According to DFT-r2SCAN, sodium manganese tantalum sulfide (Na4Mn3TaS8) in R-3m has an enthalpy of formation of -1.22 eV atom⁻¹.

At the DFT-r2SCAN level, the Zr-Ru-Cu compound Zr5Ru4Cu in P4/mmm shows a stiffness matrix element C11 of 321 GPa, a stiffness matrix element C12 of 105 GPa, a stiffness matrix element C13 of 111 GPa, a stiffness matrix element C33 of 277 GPa, a stiffness matrix element C44 of 65.6 GPa and a stiffness matrix element C66 of 61.8 GPa.

At the DFT-r2SCAN level, SnY4C2S in P-6m2 shows a 400–700 nm absorption cross section per volume of a sphere in water in the small-particle limit of 21 μm²/μm³ and a 700–1350 nm absorption cross section per volume of a sphere in water in the small-particle limit of 5.4 μm²/μm³.

According to r2SCAN+rVV10 shifted to the HSE06 gap, GeOF2 in P21 has a refractive index extrapolated to infinite wavelength of 1.52, an ε_∞ of 2.32, a RI at 589 nm of 1.53, a Δn(λ → ∞) of 0.025, a birefringence at a wavelength of 589 nm of 0.026 and an Abbe coefficient of 67.